Simulation summary

At the EAM (force field) level, Co3Ni4Cu [P3m1] (-2% biaxial strain in the (10-10) plane) shows a V/N of 10.9 Å³/atom.